Simulation summary

crystal & space group & system & functional & remark & result \\
\hline
In2Se5 & Cc & (010) surface, ending in Se over Se and Se & r2SCAN+rVV10 & - & calculated surface electronic gap 1.11 eV \\
TaSrF$_7$ & #11 & (010) slab, terminated by F over F and SrTaF$_3$ & DFT (r2SCAN) & - & occupied surface-state level above the bulk VBM 0.29 eV; scalar surface stress ½ Tr f (positive if tensile) 0.9 N/m \\
Zn$_2$Si$_2$As$_3$P & #5 & antisite Si on the Zn sublattice (Si$_\text{Zn}$) & r2SCAN with HSE06 band edges & - & ZPL energy for hole capture by the +1 charge state 1.14 eV; Franck-Condon shift d$_{FC}$ for capture of a hole by a center of charge +1 0.31 eV; mean phonon energy of the q → q + 1 hole-capture transition with q = +1 31 meV; lower bound on the electron–phonon coupling strength (Huang–Rhys S) for hole capture at defect charge +1 9.9; classical energy barrier for hole capture by multiphonon emission at charge +1 0.55 eV; peak photon energy emitted if hole capture by the +1 charge state is radiative 0.83 eV \\
AgCuAl2Se4 & I-42m & Co on Cu's site & r2SCAN with HSE06 band edges & further charges may be stable & PL FWHM (300 K, hole capture, initial charge 0) 0.24 eV \\
Yb$_2$O$_2$CN$_2$ & #164 & (01$\bar{1}$1) slab, terminated by O over N, from the bulk band edges & DFT (r2SCAN) & - & ionization energy 5.6 eV \\
CrY$_6$Ge$_2$S$_{14}$ & #1 & (010) slab, terminated by S over S and Y, from the bulk band edges & hybrid DFT (HSE06) & - & E$_{vac}$ − E$_{CBM}$ 3.4 eV \\
Al$_2$Ag$_2$TeS$_3$ & #5 & substitutional Mg impurity at the Al site (Mg$_\text{Al}$) & r2SCAN with HSE06 band edges & further charges may be stable & acceptor ionization energy (1-/0) 0.65 eV; charge-state transition level (1-/0) under the CBM 1.95 eV \\
CdHgSe$_2$ & #31 & (100) slab, terminated by CdHgSe2 over CdHgSe2 & r2SCAN+rVV10 & - & surface energy 0.3 J m⁻² \\
GaEr & #63 & (001) slab, terminated by GaEr over GaEr & DFT (r2SCAN) & - & shift of the outer Er atoms toward the vacuum, relative to the slab midplane -0.09 Å; shift of the outer Ga atoms toward the vacuum, relative to the slab midplane -0.06 Å \\
lanarkite-type MoPb$_2$O$_5$ & - & (001) slab, terminated by O over Mo & DFT (r2SCAN) & - & surface energy 0.4 J m⁻² \\
Zn$_3$LaAs$_3$ & #62 & As vacancy (V$_\text{As}$), site 4c at 0.14 0.25 0.57 & r2SCAN with HSE06 band edges & further charges may be stable & charge-state transition level (0/1+) referenced to the VBM 0.44 eV; donor ionization energy (0/1+) 0.01 eV \\
Na$_2$Ni(SeO$_4$)$_2$·2H$_2$O & #2 & (01$\bar{2}$) slab, terminated by H over H, 2 O and Na, from the bulk band edges & r2SCAN+U & - & ionization energy 7.2 eV \\
Ce3CI5 & P-1 & (001) surface, ending in I over I and I & DFT (r2SCAN) & - & surface energy 0.1 J m⁻² \\
CaGeSiO$_5$ & #15 & (110) slab, terminated by O over Ca & DFT (r2SCAN) & - & calculated surface electronic gap 3.35 eV \\
CoRhSe4 & P2/m & - & r2SCAN+rVV10 & - & exfoliation energy normalised by in-plane area 41.9 meV/Å^2; exfoliation energy 153 meV atom⁻¹; exfoliation energy of the unrelaxed monolayer 51.2 meV/Å^2; monolayer DOS at E$_F$ 0.80 per eV per atom; single-layer work function Φ 5.71 eV \\
Fe$_3$B$_{0.25}$C$_{0.75}$ & #62 & random solid solution & DFT (r2SCAN) & - & volume 10 Å³ per atom \\
cubic Laves phase Rh$_2$La & - & (111) slab, terminated by Rh over La & DFT (r2SCAN) & - & vacuum work function 2.9 eV \\
m-HfO$_2$ & - & F interstitial (F$_\text{i}$) & hybrid DFT (HSE06) & F_i can rearrange into a lower defect & net spin moment at charge -1 0 Bohr magnetons \\
GaN & - & interstitial Co (Co$_\text{i}$) diffusion, doubly positive, unpaired electrons: 3 & hybrid DFT (HSE06) & this method missed its lab check & barrier height for (0 0 1) in-plane migration 1.30 eV \\
Mn$_4$Nb$_5$P$_4$ & #87 & (110) slab, terminated by a half-occupied layer of Nb over Nb and P & DFT (r2SCAN) & - & shift of the outer Nb atoms toward the vacuum, relative to the slab midplane -0.10 Å \\
Sr2PtSbO6 & C2/m & (20-1) surface, ending in half a plane of O over half a plane of Sb, half a plane of O and Sr, from the bulk band edges & DFT (r2SCAN) & - & E$_{vac}$ − E$_{CBM}$ 4.7 eV \\
Ca2Zn2Bi3 & C2/m & (001) surface, ending in Ca over Bi & r2SCAN+rVV10 & - & surface energy 0.6 J m⁻² \\
BeSe$_{0.246}$Te$_{0.754}$ & #216 & random solid solution & DFT (r2SCAN) & - & ΔH$_f$ -0.6 eV atom⁻¹ \\
Cr3Si-type SnMo$_3$ & - & (110) slab, terminated by a half-occupied layer of Sn over Mo & DFT (r2SCAN) & - & surface energy 2.4 J m⁻² \\